First-principles data

With GGA-PBE, we obtain for a neutral Lu vacancy in LuCu5 in F-43m (24-atom cell) a density of states within about 0.4 eV of the Fermi level of 0.455 states/eV per atom. Calculations on Mg_{In} (next to 4 Sb) in In₂Ga₄PSb₅ in Pm, monoclinic (1 of 4 replaced) with GGA-PBE yield a density of states within about 0.4 eV of the Fermi level of 0.163 states/eV per atom. With LDA, we obtain for LaCu4Ni in Cmmm a density of states within about 0.4 eV of the Fermi level of 0.516 states/eV per atom and an energy of mixing from LaNi5 and LaCu5 in the P6/mmm structure of -7.694 meV/atom. With WC, we obtain for Si4Ge3Sn in P3m1 a density of states within about 0.4 eV of the Fermi level of 0.109 states/eV per atom.